DFT results

When monoclinic C5FeSe5 (space group C2/c) is calculated with MS-PBEl, the directional harmonic mean hole mass ⟨1/mh*⟩⁻¹ is 1.172 m_e.